Computed values

Cs4RbMnS4 (space group I222) by DFT-PBE => density 3.29 g/cm3, cohesive energy 2.96 eV per atom